Substitutional Cr on the Rh sublattice at an anti-phase boundary on (110) in cubic rhodium aluminide (RhAl) (space group Pm-3m) (shift vector 1/2[1-11], laterally offset from the ideal fault structure) was studied in r2SCAN meta-GGA, where its magnetic moment of Cr (on the site nearest the fault plane) equals 3.45 μB and its magnetic moment of Cr (far from the fault) equals 2.95 μB.
RhCl(PF3)(ads) → Rh(PF3)(ads) + Cl(ads) on Si-terminated RhSi(011) (MnP type, axes b < a < c) was studied in rev-vdW-DF2, where its Rh-Cl distance in the transition state (breaking bond) equals 2.60 Å, its magnitude of the transition state's imaginary frequency (rigid slab) equals 68 cm-1, its net Bader charge on the adsorbate in the transition state equals -0.81 e and its zero-point correction to the forward barrier equals -0.02 eV.
A neutral In atom on Si's site in clean Si(001)-2x1, Sb top layer (cell cross-section 2.36 nm² parallel to the surface) was studied in RPBE//r²SCAN+rVV10 (remark: r2SCAN+rVV10 missed its lab check), where its segregation energy from the ninth atomic layer to the second atomic layer (negative if favourable) equals -0.84 eV, its segregation energy from the ninth atomic layer to the third atomic layer (between the dimer rows) (negative if favourable) equals -0.55 eV, its segregation energy from the ninth atomic layer to the fourth atomic layer (between the dimer rows) (negative if favourable) equals -0.37 eV, its segregation energy from the ninth atomic layer to the fourth atomic layer (under a dimer row) (negative if favourable) equals 0.15 eV and its segregation energy from the ninth atomic layer to the sixth atomic layer (negative if favourable) equals -0.04 eV.
Within transition-state theory with Eckart tunneling on ωB97M-V//ωB97X-D3(BJ), the gas-phase reaction HfCl4 + Si(OH)(OSiH3)3 → Hf(OSi(OSiH3)3)Cl3 + HCl (second reactant: a molecular model of a lone silanol; surface modeled: silica) (remark: not checked against measurements; another of the model's groups binds in the highest saddle, which may lie too low; overstated, as the saddle lies below the reactants) is found to have a log10 of the reaction probability per collision (100 °C, high-pressure limit) of -4.2, a log10 of the reaction probability per collision (200 °C, high-pressure limit) of -4.9, a log10 of the reaction probability per collision (300 °C, high-pressure limit) of -5.3 and a log10 of the reaction probability per collision (400 °C, high-pressure limit) of -5.6.
The C_O–V_O pair in β-gallium(III) oxide (space group C2/m) (charge +1, spin 1/2, on the O site with 3 Ga at a mean 1.91 Å and the O site with 4 Ga at a mean 2.01 Å, about Cs symmetry, nucleus: Ga with 4 O at 1.88 to 2.17 Å and 1 C at 1.91 Å, 1.91 Å from the atom with the most spin, mean of 2 alike) was studied in r²SCAN on HSE06 geometries (remark: this charge is never the stable one; the isotropic part lacks core polarization; in a test radical the isotropic part was over 25% off the all-electron value), where its isotropic ⁶⁹Ga hyperfine coupling a equals -214 MHz and its axial ⁶⁹Ga hyperfine coupling b (A∥ = a + 2b) equals 4.19 MHz.
O_i in 4H-silicon carbide (space group P63mc) (4H structure, charge state -2, defect density 1e20 cm^-3, orientationally averaged, electron-phonon scattering not included) was studied in r²SCAN + T-matrix and Boltzmann transport (remark: this method missed its lab check on dopants that give free carriers; the defect's scattering is probably a little low), where its lattice thermal conductivity at 300 K (free paths limited by boundaries to 20 nm) equals 26.2 W/(m K), its lattice thermal conductivity at 300 K (free paths limited by boundaries to 100 nm) equals 61.3 W/(m K) and its lattice thermal conductivity at 300 K (free paths limited by boundaries to 1000 nm) equals 132 W/(m K).
Within LAK + Boltzmann transport with a constant mean free path, A15 Mo3Ir (r2SCAN-relaxed structure) (remark: the same calculation in r2SCAN missed its lab check; the lattice has imaginary phonons at 295 K in one or more functionals; the mean Hall coefficient's sign depends on the scattering that is assumed) is found to have an ordinary weak-field Hall coefficient at 295 K (negative if electron-like) of 0.070 ×10⁻¹⁰ m³/C.
volume diffusion of F in BCC Mo was studied in GGA-PBEsol (remark: the same calculation in r2SCAN missed its lab check), where its activation energy including any defect formation equals 0.65 eV.
electron-impact ion-pair formation from gas-phase C2H5Cl yielding CH2Cl⁺ and CH3⁻ (parent molecule: chloroethane) was studied in PBE0-D3(BJ)//ωB97X-D3(BJ) (remark: not checked against measurements), where its thermochemical threshold energy at 0 K equals 12.60 eV.
S_Si in silicon (Si) (charge state +1, 1 unpaired electron, free-carrier scattering neglected, defect concentration 1 × 10²⁰ cm⁻³) was studied in PBEsol (partly with r²SCAN force constants) + T-matrix and Boltzmann transport (remark: the same calculation in r2SCAN missed its lab check on dopants that give free carriers; leaves out scattering by the defect's spin or reorientation; from a small supercell, whose images affect the defect strongly), where its lattice thermal conductivity at 300 K (free paths limited by boundaries to 20 nm) equals 12.0 W/(m K), its lattice thermal conductivity at 300 K (free paths limited by boundaries to 100 nm) equals 22.0 W/(m K) and its lattice thermal conductivity at 300 K (free paths limited by boundaries to 1000 nm) equals 35.4 W/(m K).
splitting of Co(CO)2(NO)* into Co(CO)2* + NO* on the mixed cobalt/silicon-terminated CoSi(100) surface was studied in harmonic transition-state theory on rev-vdW-DF2 (remark: this method missed its lab check on barriers; no saddle was found on the path), where its log10 of the forward rate constant in s⁻¹ (200 °C) equals 11.1, its log10 of the forward rate constant in s⁻¹ (300 °C) equals 11.7, its log10 of the forward rate constant in s⁻¹ (400 °C) equals 12.1 and its log10 of the backward rate constant in s⁻¹ (300 °C, per site at unit coverages) equals 10.8.
the Cl + W system (two neutral atoms in free space) (lowest electronic state obtained, classical binary collision, repulsive part of the potential only, tungsten on chlorine at rest, incident energy in the lab frame) was studied in scalar-relativistic r²SCAN (remark: not checked against measurements), where its nuclear stopping cross section (at 619 eV) equals 692 eV Å², its nuclear stopping cross section (at 1856 eV) equals 1290 eV Å², its nuclear stopping cross section (at 6186 eV) equals 2290 eV Å² and its nuclear stopping cross section (at 18558 eV) equals 3540 eV Å².
formation of the O⁺ fragment ion from gaseous ReO3Cl⁺ by neutral loss of ReO2Cl was studied in ωB97M-V//ωB97X-D3(BJ) (remark: not checked against measurements), where its dissociation energy at 0 K equals 7.51 eV.
A Zn atom (neighbours O at 1.98, 2.03, 2.05 and 2.09 Å; H at 1.78 Å; nearest metal Zn at 2.85 Å; 1.78 Å from the defect) at interstitial H (charge 0; as H on metal; nearest metals Zn at 1.8 Å, In at 2.2 Å, In at 3.0 Å, Zn at 3.1 Å and Zn at 3.3 Å) in a-InGaZnO4 (low density, 5.53 g/cc) was studied in LAK on r²SCAN geometries (remark: a learned potential made the glass; the structure isn't a minimum in HSE06; this form is never the stable one in HSE06), where its net s spin on the atom (in its PAW sphere) equals -0.010 electrons, its net p spin on the atom (in its PAW sphere) equals -0.003 electrons and its net d spin on the atom (in its PAW sphere) equals 0.054 electrons.
AlH(CH3)I adsorbed on Al-terminated Al3Ti(110) was studied in rev-vdW-DF2, where its zero-point energy change on adsorption equals 0.02 eV, its net Bader charge on the adsorbate equals -0.98 e, its work function change on adsorption (one adsorbate per 1.4 nm²) equals 0.23 eV and its highest harmonic wavenumber of the adsorbate equals 3011 cm-1.
Within harmonic transition-state theory on RPBE//rev-vdW-DF2, decomposition of surface-bound SiH to H* and Si* on Si-terminated NiSi2 (111) (remark: no saddle, and the path may rise further) is found to have a log10 of the forward rate constant in s⁻¹ (200 °C) of 11.8, a log10 of the forward rate constant in s⁻¹ (300 °C) of 12.0, a log10 of the forward rate constant in s⁻¹ (400 °C) of 12.1 and a log10 of the backward rate constant in s⁻¹ (300 °C, per site at unit coverages) of 9.3.